scalar-relativistic r2SCAN gives a neutral P atom interacting with a neutral Kr atom in vacuum (lowest electronic state found, unrestricted calculation) a net number of unpaired electrons at 3 Å of 3, a net number of unpaired electrons at 3.25 Å of 3 and a net number of unpaired electrons at 3.5 Å of 3.